First-principles data

With strained cells' stresses (r2SCAN), we obtain for Au1 Ga1 Ti1 (space group F-43m) (temperature: 300, bands: hse06, carriers: holes, doping: 19) a P-wave modulus M as provided to AMSET of 201 GPa.
With strained cells' stresses (r2SCAN+rVV10), we obtain for Ba1 Bi1 Tl1 (space group P3m1) (temperature: 300, bands: hse06, carriers: holes, doping: 19) a P-wave modulus M as provided to AMSET of 51 GPa.